Calculated properties

r²SCAN run on O vacancy with 2 added F atoms near the amorphous Al2O3/amorphous In3GaZn2O8 interface, 0.6 Å into the a-In3GaZn2O8 from interface 2 (remark: one site in one model; a lower structure may be missing; not checked against measurements) finished: E_bind (>0 if bound) with respect to 2 separate F_i at 5.9 Å inside a-In3GaZn2O8, EF at the a-In3GaZn2O8 valence-band maximum = 2.44 eV, binding energy of 2 F atoms relative to separate interstitials 5.9 Å into amorphous In3GaZn2O8 (positive if bound), Fermi level in the middle of the amorphous In3GaZn2O8 band gap = 2.44 eV, binding energy, positive = bound, referenced to 2 separate F interstitial atoms 5.9 Å into the amorphous In3GaZn2O8, at EF = EC(a-In3GaZn2O8) = 2.44 eV